Formula	Symmetry	Method	Density of states within about 0.2 eV of the Fermi level [states/eV per atom]
Cd3Se4Sn	I4/mmm	LDA (VWN)	0.183